First-principles data

[DFT (r2SCAN)] Ag4LaMg8 in I4/mmm, tetragonal, neutral Mg monovacancy (14-fold site), 52-site supercell, all Δμ = 0 relative to the elemental phases: defect formation energy = 1.2 eV
[hybrid DFT (HSE06)] Al2Au4CaSc in R-3m, rhombohedral, neutral Ca monovacancy, 32-site supercell, all Δμ = 0 relative to the elemental phases (remark: doubtful: it includes the strain energy of another functional's geometry): defect formation energy = 2.5 eV
[hybrid DFT (HSE06)] RuCu3Zn4 in P4/mmm, neutral Cu-on-Ru antisite, 32-atom cell, from the pure elements (remark: doubtful: it includes the strain energy of another functional's geometry): defect formation energy = 0.1 eV
[DFT (PBEsol)] GaPt12Sn3 in P4/mmm, tetragonal, neutral Pt monovacancy (site 5 of 5), 32-site supercell, all Δμ = 0 relative to the elemental phases: defect formation energy = 0.7 eV
[hybrid DFT (HSE06)] C2Ge2Si3Sn in Fmm2, orthorhombic, neutral Si monovacancy (site 1 of 2), 32-site supercell, all Δμ = 0 relative to the elemental phases (remark: doubtful: it includes the strain energy of another functional's geometry): defect formation energy = 0.0 eV
[hybrid DFT (HSE06)] GeRu4SnZn2 in P4/mmm, tetragonal, neutral Zn on the Ge site, 32-site supercell, all Δμ = 0 relative to the elemental phases (remark: doubtful: it includes the strain energy of another functional's geometry): defect formation energy = 1.8 eV
[hybrid DFT (HSE06)] MoSe4W in R3m, rhombohedral, neutral Se monovacancy (site 1 of 4), 24-site supercell, all Δμ = 0 relative to the elemental phases (remark: doubtful: it includes the strain energy of another functional's geometry): defect formation energy = 3.2 eV
[hybrid DFT (HSE06)] Cu2SbTi in P4/mmm, tetragonal, neutral Ti monovacancy, 32-site supercell, all Δμ = 0 relative to the elemental phases (remark: doubtful: it includes the strain energy of another functional's geometry): defect formation energy = 1.4 eV
[LAK] Al3InP4 in R3m, rhombohedral, neutral Al monovacancy (site 1 of 3), 32-site supercell, all Δμ = 0 relative to the elemental phases (remark: doubtful: it includes the strain energy of another functional's geometry): defect formation energy = 5.3 eV
[r2SCAN+D4] Cd5MgS6 in P3m1, trigonal, neutral Cd monovacancy (site 5 of 5), 48-site supercell, all Δμ = 0 relative to the elemental phases: defect formation energy = 4.8 eV
[OFR2] AlB4Ti3 in Pmmm, orthorhombic, neutral Ti monovacancy (12-fold site), 32-site supercell, all Δμ = 0 relative to the elemental phases (remark: doubtful: it includes the strain energy of another functional's geometry): defect formation energy = 5.1 eV
[MACE-MPA-0+D3(BJ) (machine-learned potential)] CsIrO4Rb2 in I-4m2, tetragonal, neutral O monovacancy, 32-site supercell, all Δμ = 0 relative to the elemental phases: defect formation energy = 2.1 eV
[hybrid DFT (HSE06)] MnTe2 in Cmcm, orthorhombic, neutral Te self-interstitial, Mn-rich environment, 24 atoms per supercell (remark: doubtful: it includes the strain energy of another functional's geometry): defect formation energy = 3.1 eV
[PET-OMAD-S (machine-learned potential)] Ge3Si2C in P3m1, neutral C vacancy, 24-atom cell, from the pure elements: defect formation energy = -1.8 eV
[SevenNet-l3i5 (machine-learned potential)] B2BaRh2 in I4/mmm, tetragonal, neutral B monovacancy, 25-site supercell, all Δμ = 0 relative to the elemental phases: defect formation energy = 0.9 eV
[r2SCAN+D3(BJ)-ATM] Se2Si2TiZr in P4mm, tetragonal, neutral Ti monovacancy, 48-site supercell, all Δμ = 0 relative to the elemental phases (remark: doubtful): defect formation energy = 4.1 eV